Computed values

Calculations on Mg3Ni2Ga in Fd-3m with r2SCAN meta-GGA yield a density of states within about 0.4 eV of the Fermi level of 0.442 states/eV per atom.
Calculations on a film, in (100) orientation, of HfPd2Au6 (film thickness ~12 Å, plane indexed on the ordered lattice) with DFT (PBEsol) yield a work function of 4.75 eV.